Simulation summary

[DFT-HSE06] hafnon (hafnium orthosilicate), N-N pair (N(O)–N(O)) (remark: the host may rearrange around N_O–N_O(+3)): association energy for (N(O)–N(O))••• formed from N(O)• + N(O)•• (energy cost of separating the pair) = 3.66 eV
[r²SCAN+rVV10] AgIn(Se1−xSx)2 (x = 0.104) in I-42d, random mixed crystal: energy of mixing = 0.8 meV/atom, regular solution parameter Ω = 0.018 eV per shared site, crystal density = 5.66 g/cm3, deviation from Vegard's law, (V − V_Vegard)/V_Vegard = -0.1 %
[DFT-HSE06] Zn3MgO4 in Pmn2_1, H interstitial: (+1/0) defect level above the top of the valence band = 3.15 eV, (+1/0) defect level below the bottom of the conduction band = 0.06 eV
[DFT-r2SCAN] Cu2GeS3 in Imm2, dilute B solute on S's site (remark: with a chemical potential of -0.6 eV for the replaced atom): solution energy relative to the elemental solute = 1.89 eV
[r²SCAN with HSE06 band edges] RhYLa2O6 in P2_1/c, F at the O position, site 4e at 0.15 0.04 0.26, in the growth that favours it most: E_form at the VBM (q = +1) = 0.01 eV, E_form at the VBM (q = 0) = 2.19 eV, E_form at the VBM (q = -1) = 5.14 eV
[DFT-r2SCAN] Mg6Sc2Y (0001) in P6/mmm, top layer a half-occupied layer of YSc2, then 6 Mg: displacement of surface yttrium atoms away from the middle of the slab = -0.02 Å, displacement of surface scandium atoms away from the middle of the slab = -0.30 Å
[r²SCAN+rVV10 with HSE06 band edges] MgCd3Te4 in I-42m, Cd vacancy, site 4d at 0 0.5 0.25, in the growth that favours it most (remark: further charges may be stable): E_form at the VBM (q = +3) = 1.88 eV, E_form at the VBM (q = +2) = 1.70 eV, E_form at the VBM (q = 0) = 2.14 eV, E_form at the VBM (q = -1) = 2.40 eV, E_form at the VBM (q = -2) = 3.34 eV
[DFT-HSE06] Be2Ge2As3P (100) in C2, top layer a half-occupied layer of As, then BeGe, from the bulk band edges: valence band maximum below the vacuum level = 5.56 eV
[DFT-r2SCAN] Ag4OF2 in C2/m, (001) surface, ending in half a plane of O over Ag: direction-averaged surface stress (tensile positive) = 0.4 N/m
[DFT-r2SCAN] BAs in F-43m, In migration by the interstitial mechanism, zinc-blende, charge +1 (remark: In r2SCAN another form that isn't compact lies up to 0.4 eV below the one that the barrier counts from): barrier to migration along, but not necessarily only along, [1 0 0] = 2.36 eV
[r²SCAN with HSE06 band edges] monoclinic bismuth scandate, H interstitial: (+1/−1) defect level above the top of the valence band = 3.12 eV, (+1/−1) defect level below the bottom of the conduction band = 0.77 eV
[r²SCAN+rVV10] InxAl1−xAs (x = 0.378) in F-43m, random mixed crystal: energy of mixing = 10.4 meV/atom, regular solution parameter Ω = 0.088 eV per shared site, crystal density = 4.56 g/cm3, deviation from Vegard's law, (V − V_Vegard)/V_Vegard = -0.4 %